Cu₃AuH (space group Pm3̄m) by r2SCAN meta-GGA → bulk modulus B0 160 GPa
Ba₂Nb₄O₇ (space group P4/mmm) by r2SCAN meta-GGA → bulk modulus B0 163 GPa
Mn₂TiN₃ (space group I4/mmm) by r2SCAN meta-GGA → bulk modulus B0 207 GPa
CuIn₂Al₂F₁₅ (space group P1̄) by r2SCAN+rVV10 → bulk modulus B0 46 GPa
PdIn₂O₄ (space group Immm) by r2SCAN+rVV10 → bulk modulus B0 165 GPa
Nb₃O₄(PO₄)₂F (space group P2₁/c) by r2SCAN+rVV10 → bulk modulus B0 68 GPa
Zr₃Nb₈C₇ (space group P3̄m1) by r2SCAN meta-GGA → bulk modulus B0 228 GPa
Ca₃AgSi₃ (space group C2/m) by r2SCAN meta-GGA → bulk modulus B0 58 GPa